Simulation summary

Q: What does r2SCAN+U give for ZnMnSn2O6 in R3 (at 600 K)?
A: The lattice thermal conductivity κL of an individual 100 nm crystallite along the a axis is 2.7 W/mK, the lattice thermal conductivity along the b axis within a single 100 nm grain is 2.7 W/mK and the lattice contribution to the thermal conductivity along c within one grain of size 100 nm is 2.0 W/mK.